DFT results

1. WIrO4 (tungsten iridium oxide) in Pmmm, orthorhombic, uniaxial [100] strain of -0.5%: PBE atomic volume 11.3 Å3/atom
2. TiMo2N3 (titanium molybdenum nitride) in P-3m1, trigonal: PBE bulk elastic modulus 322 GPa